Formula & System & Method & Remark & V(r = 1.5 Å) [eV] & V(r = 1.6 Å) [eV] & V(r = 1.8 Å) [eV] & V(r = 2 Å) [eV] & V(r = 2.2 Å) [eV] & V(r = 2.4 Å) [eV] \\
\hline
Na–Hf pair (neutral atoms, isolated) & lowest electronic state found, relative to the separate atoms & scalar-relativistic r2SCAN & not checked against measurements; lacks spin-orbit coupling, which matters here & 12.90 & 8.904 & 4.444 & 2.285 & 1.121 & 0.471 \\